First-principles data

crystal & case & method & remark & result \\
\hline
monoclinic HfO$_{2}$ & Si$_{\mathrm{Hf}}$-Sn$_{\mathrm{Hf}}$ pair, charge 0, C1 symmetry, local vibrational mode: the 2nd highest of 3 & r2SCAN meta-GGA & its lab check passed, but had no case like this; may lie within the host's longitudinal optical band & harmonic vibrational wavenumber 859 cm-1; harmonic vibrational frequency with silicon-30 substituted for the defect's silicon-28 atom 853 cm-1 \\
NH$_{3}$-assisted H$_{2}$O$_{2}$ oxidation of the Si-Si bond of the Si model cluster SiH$_{2}$(SiH$_{3}$)-SiH$_{3}$ in aqueous solution & multi-step oxidation pathway, 3 extra explicit waters, 1 mol L⁻¹ pre-associated etchant & PBE0-D3(BJ)/SMD//B3LYP-D4 & this method missed its lab check & Gibbs free energy of association of the separated reactants into the reactant complex at 25 °C 26.8 kJ/mol; G$_{rel}$ of the Si–O bond-forming, H-transfer transition state TS1 (25 °C, zero at separated reactants) 65.6 kJ/mol; G(adduct intermediate) − G(separated reactants) at 25 °C 59.7 kJ/mol; Gibbs free energy of TS2 (Si–O bond formation, Si–Si and O–O bond cleavage) relative to the separated reactants at 25 °C 79.0 kJ/mol; ΔG of the product complex vs. separated reactants (25 °C) -444.4 kJ/mol \\
hydroxylated monoclinic ZrO$_{2}$ ($\bar{1}$11) surface with a bridging OH density of 4.5 nm⁻² & reaction O-[C3H9Si]* + MoCl5 → O-MoCl4* + [C3H9Si]Cl at a full inhibitor layer of (dimethylamino)trimethylsilane (bound by SiMe3(NMe2) + H* → SiC3H9* + C2H7N; 3.0 per nm²), less one molecule per cell,, 10 Pa gas pressure, 1.33 nm² cell & transition-state theory on r²SCAN+rVV10 & not checked against measurements; an unconfirmed saddle; other bonds change too; with estimated vibrations & log₁₀ of the Arrhenius prefactor for the surface reaction starting from the adsorbed state, in s⁻¹, at 400 °C 13.2; log10(k/s⁻¹) from the adsorbed state at 400 °C 3.9 \\
Sn(NMe2)4 adsorbed on W(110), with half a layer of O in threefold hollows (2×1) & molecular adsorption, coverage 0.88 nm⁻² & rev-vdW-DF2 & at best metastable, as a reacted form is lower in r2SCAN+rVV10 & shortest N_ads–W_surf bond distance 2.33 angstrom \\